DFT results

[HSE06] NiAs-type NbS, (11-20) slab, 9.8 Å thick: density of states within about 0.2 eV of the Fermi level = 0.669 states/eV per atom
[optB86b-vdW+U] SmCo2B2 [No. 139]: density of states within about 0.2 eV of the Fermi level = 0.608 states/eV per atom, spin polarisation near the Fermi level = 43.95 %, largest spin moment on one atom = 5.572 μB
[HISS] TaCu2Al [No. 99], (110) slab, 4.0 Å thick: density of states within about 0.2 eV of the Fermi level = 0.502 states/eV per atom
[PBEsol] Sc3Zr, (0001) surface slab, ca. 8 Å thick, outermost scandium exchanged for lutetium: density of states within about 0.2 eV of the Fermi level = 1.550 states/eV per atom
[r2SCAN+SOC] Zr6SiSb2 [No. 189], (10-10) slab, 6.5 Å thick: density of states within about 0.2 eV of the Fermi level = 0.958 states/eV per atom
[r2SCAN-L] PdNi2B [No. 63]: density of states within about 0.2 eV of the Fermi level = 0.619 states/eV per atom
[WC] RuPt2 [I4/mmm], (001) surface, 5.8 Å film (remark: doubtful): density of states within about 0.2 eV of the Fermi level = 1.425 states/eV per atom
[SOGGA] Sc2Se [No. 194], (10-11) slab, 8.9 Å thick: density of states within about 0.2 eV of the Fermi level = 1.212 states/eV per atom
[mBEEF] Pt4CuGa [No. 12], (110) slab, 10.8 Å thick: density of states within about 0.2 eV of the Fermi level = 0.596 states/eV per atom
[PBEsol] Pd5Cu2Sb [I4/mmm]: density of states within about 0.2 eV of the Fermi level = 0.433 states/eV per atom, shear modulus (Hill average) = 53.86 GPa, Young's modulus (Hill average) = 147.1 GPa, elastic constant C11 = 253.3 GPa, elastic constant C12 = 132.3 GPa, elastic constant C13 = 166.6 GPa
[HISS] V2RhPt3 [No. 25], (110) slab, 8.7 Å thick: density of states within about 0.2 eV of the Fermi level = 0.539 states/eV per atom
[HSE06] Ni3Cu [No. 12], (010) slab, 4.9 Å thick (remark: doubtful: the run may have ended in a false, metastable or unconverged electronic or spin state): density of states within about 0.2 eV of the Fermi level = 0.273 states/eV per atom, spin polarisation near the Fermi level = 12.06 %, largest spin moment on one atom = 1.056 μB
[r2SCAN] B1 UAs, (001) slab, 8.5 Å thick: density of states within about 0.2 eV of the Fermi level = 1.466 states/eV per atom, spin polarisation near the Fermi level = 75.15 %, largest spin moment on one atom = 2.440 μB
[N12] Zr2TaGe2 [No. 127], (100) slab, 10.4 Å thick: density of states within about 0.2 eV of the Fermi level = 0.883 states/eV per atom
[SOGGA] La3Pt2NiSn3, (10-10) surface slab, film thickness ~13 Å, plane indexed on the ordered lattice, Y replacing the outermost La atoms: density of states within about 0.2 eV of the Fermi level = 0.530 states/eV per atom
[HSE06] Zr2Ga [No. 194], (10-10) slab, 8.3 Å thick (remark: doubtful): density of states within about 0.2 eV of the Fermi level = 1.048 states/eV per atom
[LDA] TaPd2, (001) surface slab, ca. 12 Å thick, outermost palladium exchanged for silver: density of states within about 0.2 eV of the Fermi level = 1.085 states/eV per atom
[rVV10] PtNi4Cu4 [No. 139]: density of states within about 0.2 eV of the Fermi level = 1.030 states/eV per atom
[HSE06] Fe2Pd6Au [Fmmm], (010) surface, 11.4 Å film (remark: doubtful: the cells may be in different spin or electronic states, so their differences needn't come from the stated change): density of states within about 0.2 eV of the Fermi level = 0.316 states/eV per atom, spin polarisation near the Fermi level = -38.99 %, largest spin moment on one atom = 3.812 μB
[HSE06] Ba4AgIn [No. 123], (101) slab, 7.9 Å thick: density of states within about 0.2 eV of the Fermi level = 0.757 states/eV per atom
[HSE06] TiAlN [No. 119], (100) slab, 6.2 Å thick: density of states within about 0.2 eV of the Fermi level = 0.301 states/eV per atom
[PBEsol] TaCrGe [No. 189]: density of states within about 0.2 eV of the Fermi level = 0.556 states/eV per atom, shear modulus (Hill average) = 110.0 GPa, Young's modulus (Hill average) = 284.1 GPa, elastic constant C11 = 355.5 GPa, elastic constant C12 = 159.7 GPa, elastic constant C13 = 176.2 GPa
[PBEsol] ZrNiSi [No. 139], (001) slab, 6.5 Å thick: density of states within about 0.2 eV of the Fermi level = 1.471 states/eV per atom
[BEEF-vdW] Ca2Rh6B [Fm-3m]: density of states within about 0.2 eV of the Fermi level = 0.710 states/eV per atom